First-principles data

Task: estimate the HSE06 hybrid DFT result for the Si<sub>B</sub>–v<sub>B</sub> complex in boron nitride (BN) (F-43m) (charge -1, spin 1/2, about Cs symmetry, nucleus: B with 4 N at 1.52 to 1.59 Å, 1.52 Å from the atom with the most spin).
Answer: quadrupole coupling eQVzz/h of ¹¹B 0.48 MHz, field-gradient asymmetry η 0.38, net spin on the atom (in its Voronoi cell) -0.007 electrons, net s spin on the atom (in its PAW sphere) -0.004 electrons and net p spin on the atom (in its PAW sphere) -0.014 electrons